Simulation summary

B4 ZnO, oxygen–zinc divacancy, M_tot = 1 μ_B at q = +1, M_tot = 0 μ_B at q = 0 by HISS (remark: such barriers missed their lab check, and real ones can be far lower) => ΔEb for electron capture, q = +1 (classical, from potential energy curves along the configuration coordinate) 0.40 eV, Marcus barrier height for electron trapping at the defect with charge +1 0.55 eV, classical barrier for hole capture at charge state 0 (configuration-coordinate diagram) 0.00 eV, Marcus barrier for hole capture in charge state 0 0.00 eV
quartz (SiO2) (space group P3_221), S dopant on an O site complexed with Li at an interstitial site, M_tot = 0 μ_B at q = +1, M_tot = 1 μ_B at q = 0 by HSE06 (remark: a lower electronic state was found; one charge is never the lowest (negative U); the pair isn't bound at some charges; one vibration describes it poorly; such barriers missed their lab check, and real ones can be far lower) => classical barrier for hole capture at charge state 0 (configuration-coordinate diagram) 1.98 eV
β-Si3N4 (space group P63/m), Mg on Si's site next to interstitial H, net spin 1 μB at charge -2 and 0 μB at charge -3 by DD-r2SCAN (remark: one charge is never the lowest (negative U); it has rearranged away from the named sites; the pair isn't bound at some charges; one vibration describes it poorly; such barriers missed their lab check, and real ones can be far lower) => ΔEb for electron capture, q = -2 (classical, from potential energy curves along the configuration coordinate) 0.40 eV, Marcus barrier height for electron trapping at the defect with charge -2 0.05 eV, Marcus barrier for hole capture in charge state -3 0.59 eV
anatase TiO2, Bi dopant on a Ti site, M_tot = 1 μ_B at q = 0, M_tot = 0 μ_B at q = -1 by HSE06 (remark: one charge is never the lowest (negative U); the host also self-traps holes; such barriers missed their lab check, and real ones can be far lower) => classical barrier for hole capture at charge state -1 (configuration-coordinate diagram) 0.70 eV, Marcus barrier for hole capture in charge state -1 0.55 eV
c-Si, substitutional S impurity complexed with F at an interstitial site, M_tot = 0 μ_B at q = +1, M_tot = 1 μ_B at q = 0 by r²SCAN (remark: it has rearranged away from the named sites; depends on the cell's size; such barriers missed their lab check, and real ones can be far lower) => ΔEb for electron capture, q = +1 (classical, from potential energy curves along the configuration coordinate) 0.02 eV, Marcus barrier height for electron trapping at the defect with charge +1 0.02 eV
monoclinic HfO2 (space group P21/c), N on O's site next to N on O's site, on the O site with 3 Hf neighbours at a mean 2.08 Å and the O site with 3 Hf neighbours at a mean 2.08 Å, net spin 1 μB at charge +3 and 2 μB at charge +2, in a metastable form at charge +2 by r²SCAN (remark: it has rearranged away from the named sites; such barriers missed their lab check, and real ones can be far lower) => ΔEb for electron capture, q = +3 (classical, from potential energy curves along the configuration coordinate) 0.91 eV, Marcus barrier height for electron trapping at the defect with charge +3 0.55 eV
β-SiC, Mn dopant on a Si site, M_tot = 3 μ_B at q = 0, M_tot = 4 μ_B at q = -1 by HSE06 (remark: the carrier changes its orbital on the way; from an extrapolated curve; such barriers missed their lab check, and real ones can be far lower) => classical barrier for hole capture at charge state -1 (configuration-coordinate diagram) 1.27 eV
fluorite CaF2, H at an interstitial site, M_tot = 1 μ_B at q = 0, M_tot = 0 μ_B at q = -1 by HISS (remark: one charge is never the lowest (negative U); such barriers missed their lab check, and real ones can be far lower) => ΔEb for electron capture, q = 0 (classical, from potential energy curves along the configuration coordinate) 0.39 eV, Marcus barrier height for electron trapping at the defect with charge 0 0.36 eV, classical barrier for hole capture at charge state -1 (configuration-coordinate diagram) 2.32 eV, Marcus barrier for hole capture in charge state -1 2.23 eV
monoclinic ZrO2 (space group P21/c), Pt on Zr's site, net spin 1 μB at charge -3 and 0 μB at charge -4, in a metastable form at charge -4 by HISS (remark: one charge is never the lowest (negative U); it has rearranged away from the named sites; a lower electronic state was found; such barriers missed their lab check, and real ones can be far lower) => ΔEb for electron capture, q = -3 (classical, from potential energy curves along the configuration coordinate) 0.14 eV, Marcus barrier height for electron trapping at the defect with charge -3 0.12 eV
ordered Hf0.5Zr0.5O2 (space group Pc), Si dopant on a Hf site complexed with the O vacancy, 2Hf+2Zr-coordinated O site (mean 2.19 Å), net spin polarization 1 μB in the +1 charge state and 0 μB in the 0 charge state, 0 state taken in its metastable configuration by HSE06 (remark: one charge is never the lowest (negative U); such barriers missed their lab check, and real ones can be far lower) => ΔEb for electron capture, q = +1 (classical, from potential energy curves along the configuration coordinate) 0.11 eV, Marcus barrier height for electron trapping at the defect with charge +1 0.08 eV
wurtzite GaN, Be dopant on a Ga site complexed with the Ga vacancy, M_tot = 2 μ_B at q = -2, M_tot = 1 μ_B at q = -3 by r²SCAN (remark: the pair isn't bound at some charges; from an extrapolated curve; such barriers missed their lab check, and real ones can be far lower) => ΔEb for electron capture, q = -2 (classical, from potential energy curves along the configuration coordinate) 0.03 eV
rhombohedral LaAlO3 (space group R-3c), Ti dopant on an Al site, M_tot = 0 μ_B at q = +1, M_tot = 1 μ_B at q = 0 by r²SCAN (remark: such barriers missed their lab check, and real ones can be far lower) => ΔEb for electron capture, q = +1 (classical, from potential energy curves along the configuration coordinate) 0.00 eV, Marcus barrier height for electron trapping at the defect with charge +1 0.00 eV, classical barrier for hole capture at charge state 0 (configuration-coordinate diagram) 1.90 eV, Marcus barrier for hole capture in charge state 0 1.97 eV
C-type Y2O3, O self-interstitial, M_tot = 1 μ_B at q = +1, M_tot = 0 μ_B at q = 0 by HISS (remark: the host also self-traps holes; from an extrapolated curve; such barriers missed their lab check, and real ones can be far lower) => classical barrier for hole capture at charge state 0 (configuration-coordinate diagram) 0.03 eV, Marcus barrier for hole capture in charge state 0 0.03 eV
ZnTe (space group F-43m), Fe on Zn's site, net spin 4 μB at charge 0 and 3 μB at charge -1 by DD-r2SCAN (remark: such barriers missed their lab check, and real ones can be far lower) => ΔEb for electron capture, q = 0 (classical, from potential energy curves along the configuration coordinate) 0.47 eV, Marcus barrier height for electron trapping at the defect with charge 0 0.45 eV
sphalerite-type CdTe, Os dopant on a Cd site, M_tot = 2 μ_B at q = 0, M_tot = 3 μ_B at q = -1 by HSE06 (remark: the spin is unsure; a lower electronic state was found; such barriers missed their lab check, and real ones can be far lower) => ΔEb for electron capture, q = 0 (classical, from potential energy curves along the configuration coordinate) 0.00 eV, Marcus barrier height for electron trapping at the defect with charge 0 0.00 eV, Marcus barrier for hole capture in charge state -1 1.49 eV
hexagonal La2O3 (space group P-3m1), N dopant on an O site, net magnetization 0 μB (q = +1), 1 μB (q = 0), metastable geometry for q = +1 by HSE06 (remark: one charge is never the lowest (negative U); a lower electronic state was found; the host also self-traps holes; such barriers missed their lab check, and real ones can be far lower) => classical barrier for hole capture at charge state 0 (configuration-coordinate diagram) 0.13 eV, Marcus barrier for hole capture in charge state 0 0.13 eV
Ga1 In1 O4 Zn1 (space group P2/m), Li dopant on a Zn site complexed with a N dopant on an O site, with an ordered cation distribution, O site with local environment 2 Ga + 2 Zn, mean neighbour distance 2.03 Å, net spin moment 2 μB when the charge is +2 and 1 μB when it is +1, in a metastable geometry when it is +2 by r²SCAN (remark: one charge is never the lowest (negative U); one charge would lose its carrier to a band; from an extrapolated curve; such barriers missed their lab check, and real ones can be far lower) => ΔEb for electron capture, q = +2 (classical, from potential energy curves along the configuration coordinate) 0.05 eV, Marcus barrier height for electron trapping at the defect with charge +2 0.10 eV, classical barrier for hole capture at charge state +1 (configuration-coordinate diagram) 0.32 eV, Marcus barrier for hole capture in charge state +1 0.32 eV
β-Ga2O3 (space group C2/m), Au dopant on a Ga site, 6-fold O-coordinated Ga site, mean distance 2.00 Å, total magnetic moment 0 μB for q = 0 and 1 μB for q = -1 by HSE06 (remark: the host also self-traps holes; such barriers missed their lab check, and real ones can be far lower) => classical barrier for hole capture at charge state -1 (configuration-coordinate diagram) 0.92 eV, Marcus barrier for hole capture in charge state -1 0.64 eV
α-Al2O3 (space group R-3c), N on O's site, net spin 1 μB at charge 0 and 0 μB at charge -1 by HSE06 (remark: such barriers missed their lab check, and real ones can be far lower) => ΔEb for electron capture, q = 0 (classical, from potential energy curves along the configuration coordinate) 2.30 eV, Marcus barrier height for electron trapping at the defect with charge 0 2.28 eV, Marcus barrier for hole capture in charge state -1 0.34 eV
tetragonal rutile SnO2, C dopant on an O site, net magnetization 1 μB (q = +5), 0 μB (q = +4), metastable geometry for q = +4 by HSE06 (remark: it has rearranged away from the named sites; one charge is never the lowest (negative U); the same atoms are lower as another defect; an unsure charge correction; such barriers missed their lab check, and real ones can be far lower) => classical barrier for hole capture at charge state +4 (configuration-coordinate diagram) 0.02 eV
rutile GeO2 (space group P42/mnm), Mn on Ge's site, net spin 3 μB at charge 0 and 4 μB at charge -1 by HSE06 (remark: a lower electronic state was found; such barriers missed their lab check, and real ones can be far lower) => ΔEb for electron capture, q = 0 (classical, from potential energy curves along the configuration coordinate) 0.00 eV, Marcus barrier height for electron trapping at the defect with charge 0 0.01 eV, classical barrier for hole capture at charge state -1 (configuration-coordinate diagram) 0.47 eV, Marcus barrier for hole capture in charge state -1 0.37 eV
diamond-cubic Ge (space group Fd-3m), substitutional Bi impurity complexed with a substitutional P impurity, M_tot = 1 μ_B at q = +1, M_tot = 0 μ_B at q = 0 by HISS (remark: one charge is never the lowest (negative U); it has rearranged away from the named sites; one vibration describes it poorly; from an extrapolated curve; such barriers missed their lab check, and real ones can be far lower) => ΔEb for electron capture, q = +1 (classical, from potential energy curves along the configuration coordinate) 0.20 eV
zincblende InP, In self-interstitial, M_tot = 0 μ_B at q = +3, M_tot = 1 μ_B at q = +2 by HISS (remark: such barriers missed their lab check, and real ones can be far lower) => ΔEb for electron capture, q = +3 (classical, from potential energy curves along the configuration coordinate) 1.06 eV, Marcus barrier height for electron trapping at the defect with charge +3 0.60 eV, classical barrier for hole capture at charge state +2 (configuration-coordinate diagram) 0.43 eV, Marcus barrier for hole capture in charge state +2 0.49 eV
zinc-blende SiGe (space group F-43m), Cu on Si's site, an ordered alloy, net spin 1 μB at charge -2 and 0 μB at charge -3 by HISS (remark: such barriers missed their lab check, and real ones can be far lower) => ΔEb for electron capture, q = -2 (classical, from potential energy curves along the configuration coordinate) 0.00 eV, Marcus barrier height for electron trapping at the defect with charge -2 0.00 eV, Marcus barrier for hole capture in charge state -3 2.33 eV